Calculated properties

SrCoRuGe2(100) [I-4m2, no. 119], film 4.1 angstroms in thickness by PBEsol+SOC → density of states N(E) averaged over approximately EF ± 0.2 eV 0.990 states/eV per atom, largest local magnetic moment (spin contribution) 1.218 μ_B, magnitude of the largest atomic orbital magnetic moment 0.110 μ_B
NbIr4Al5(110) [P4/mmm, no. 123], film 8.4 angstroms in thickness by r²SCAN → workfunction 4.85 eV
CsNO2 [P3121] by HSE06 → calculated largest eigenvalue gap in the neighborhood of the Fermi level 4.296 eV, calculated ε(lowest unoccupied) − ε(highest occupied) 4.296 eV
FePt4Pd4 [I4/mmm], (100) surface, 8.2 Å film by HSE06 (remark: doubtful: it includes the strain energy of another functional's geometry) → surface formation energy 1.94 J/m^2
Heusler NbCo2Al [Fm-3m], W substituting for Nb, 1 in 8 by r²SCAN+rVV10 → density of states N(E) averaged over approximately EF ± 0.4 eV 0.204 states/eV per atom, spin polarization near EF 93.30 %, net magnetic moment of the simulation cell (spin only) 17 μ_B, largest local magnetic moment (spin contribution) 1.232 μ_B
MgCu2SiSTe3 [Cm, no. 8] by PBEsol → average bond length from Cu to its 4 closest atoms 2.487 Å
Ti4NbN4 [I4/m, no. 87], neutral Ti-on-Nb antisite defect, 36-atom simulation cell, with respect to the elemental phases by r²SCAN+SOC (remark: doubtful: it includes the strain energy of another functional's geometry) → energy of formation -0.86 eV
SrCuGe [P-6m2, no. 187] by PET-MAD-S 1.6 (machine-learned potential) → volume per atom 23.3 Å3/atom
BaMgAu2Cd [C2, no. 5] by SevenNet-l3i5 (machine-learned potential) → ΘD (elastic) 137.4 K
CsRbK4O2Cl2 [P4/m, no. 83] by MACE-MPA-0+D3(BJ) (machine-learned potential) → G_Hill 12.39 GPa, E_VRH 31.82 GPa, maximum phonon frequency at Γ (simulation cell) 289.6 cm⁻¹, Poisson's ratio (Hill) 0.284, longitudinal wave velocity of the polycrystalline aggregate 3.849 km s⁻¹, polycrystalline transverse sound velocity 2.115 km s⁻¹
Y3NiGa3Sn2(10-10) [P-62m, no. 189], film 12.4 angstroms in thickness by SOGGA (remark: doubtful: it includes the strain energy of another functional's geometry) → surface formation energy 1.03 J/m^2
TaIrZn2(100) [I-4m2, no. 119], film 10.4 angstroms in thickness by r²SCAN → average nearest-neighbour interatomic distance 2.604 Å, film thickness (nucleus to nucleus) 8.768 Å, minimum interatomic distance 2.533 Å
RhZn2Ga [P6_3/mmc, no. 194], neutral Zn-on-Ga antisite defect, periodic cell with 32 atoms by HISS → density of states N(E) averaged over approximately EF ± 0.4 eV 0.367 states/eV per atom
In5NP2Sb2(11-20) [R3m, no. 160], film 8.4 angstroms in thickness by HSE06 → calculated VBM–CBM gap 0.96 eV
TiTa4Mo5 [P4/mmm] by PBEsol → density of states N(E) averaged over approximately EF ± 0.2 eV 0.862 states/eV per atom, G_Hill 63.84 GPa, E_VRH 175.4 GPa, C11 359.0 GPa, C12 165.2 GPa, C13 173.4 GPa
HfSe3 [P21/m], Mg substituting for Hf, 1 in 8 by HSE06 (remark: doubtful: it includes the strain energy of another functional's geometry) → substitution energy 3.94 eV